Calculated properties

1. GdTiO3 in P63/mmc: PBEsol cell volume per atom 12.8 Å³ per atom